Sc2AsTe [R-3m] | DFT-r2SCAN | formation enthalpy -1.53 eV/atom
TiPdGe [P63mc] | DFT-PBEsol | formation enthalpy -0.70 eV/atom
NbV2Cr21 [C2/m] | optPBE-vdW (remark: doubtful: it includes the strain energy of another functional's geometry) | formation enthalpy 0.01 eV/atom
Co-Ni-Al compound Co2NiAl4 [R3m] | AM05 (remark: doubtful: it includes the strain energy of another functional's geometry) | formation enthalpy -0.25 eV/atom
SrNiAs2 [Cmcm] | DFT-r2SCAN | formation enthalpy -0.82 eV/atom
Si4PN3 [C2/m] | MS-B86bl (remark: doubtful: it includes the strain energy of another functional's geometry) | formation enthalpy -0.32 eV/atom
AuAsO3 [C2/m] | rVV10 (remark: doubtful: it includes the strain energy of another functional's geometry) | formation enthalpy -0.79 eV/atom
hafnium titanium telluride HfTi2Te6 [P-31m] | r2SCAN+rVV10 (remark: doubtful: it includes the strain energy of another functional's geometry) | formation enthalpy -0.87 eV/atom
Sc4PAsBi2 [Imma] | DFT (LDA) (remark: doubtful: it includes the strain energy of another functional's geometry) | formation enthalpy -1.07 eV/atom
lanthanum gallium selenide La5GaSe4 [I4/m] | vdW-DF (remark: doubtful: it includes the strain energy of another functional's geometry) | formation enthalpy -1.76 eV/atom
Ba-Sr-Mg-Zn compound BaSrMg12Zn8 [P-6m2] | BEEF-vdW | formation enthalpy -0.14 eV/atom
cesium potassium sodium selenide CsKNa2Se2 [P21/m] | DFT-r2SCAN | formation enthalpy -1.31 eV/atom
Li-Zn-Ag compound Li3Zn5Ag6 [Amm2] | DFT-PBEsol (remark: doubtful: it relaxed to a cell whose proportions differ from the given one's by over 8%) | formation enthalpy -0.14 eV/atom
Au-Sn compound Au2Sn3 [P63/mmc] | PET-MAD-S 1.6 (machine-learned potential) | formation enthalpy -0.10 eV/atom
potassium zinc antimonide K4ZnSb2 [R-3m] | r2SCAN+rVV10 | formation enthalpy -0.54 eV/atom
BeHgPb2S4 [P-42m] | DFT-r2SCAN | formation enthalpy -0.46 eV/atom
Na2ScSbS4 [P2/m] | DFT-PBEsol | formation enthalpy -1.23 eV/atom
Hf-Ti-Cu compound HfTiCu [I4mm] | vdW-DF2 (remark: doubtful: it includes the strain energy of another functional's geometry) | formation enthalpy -0.11 eV/atom
ZnCdHgS3 [Cc] | DFT-HSE06 | formation enthalpy -0.66 eV/atom
HgGeTe [P3m1] | r2SCAN+rVV10 | formation enthalpy 0.03 eV/atom
SrYAuSe3 [P21/m] | PET-OMAD-S (machine-learned potential) | formation enthalpy -1.49 eV/atom
Pt-Co-Ru-Al compound PtCo2RuAl4 [I4/mmm] | PET-OMat-S (machine-learned potential) | formation enthalpy -0.73 eV/atom
In2TeS4 [C2/m] | r2SCAN+D3(BJ) | formation enthalpy -0.52 eV/atom
Sc5PtIn4 [P4/mmm] | DFT-PBEsol | formation enthalpy -0.64 eV/atom
barium palladium gold silicide Ba2PdAu6Si [R-3m] | DFT-r2SCAN | formation enthalpy -0.58 eV/atom
Mg-Y-Rh-Pd compound Mg3Y3RhPd2 [P-62m] | SevenNet-l3i5 (machine-learned potential) | formation enthalpy -0.68 eV/atom
hafnium tantalum carbide HfTaC2 [P4/nmm] | DFT (LDA) (remark: doubtful: it includes the strain energy of another functional's geometry) | formation enthalpy -0.91 eV/atom
Mg2Sn2GeO8 [C2/m] | DFT-r2SCAN | formation enthalpy -2.08 eV/atom
Ca-Mg-Ag-Ga compound CaMgAgGa [F-43m] | DFT (LDA) (remark: doubtful: it includes the strain energy of another functional's geometry) | formation enthalpy -0.31 eV/atom
strontium calcium tantalum oxide Sr2CaTaO6 [C2/m] | SevenNet-0 (machine-learned potential) | formation enthalpy -2.85 eV/atom
Ru-Rh-Pt-Al compound RuRhPtAl3 [Amm2] | PET-OMAD-S (machine-learned potential) | formation enthalpy -0.97 eV/atom
Mn-Ni-Al compound MnNi2Al3 [P4/mmm] | MACE-MPA-0 (machine-learned potential) | formation enthalpy -0.53 eV/atom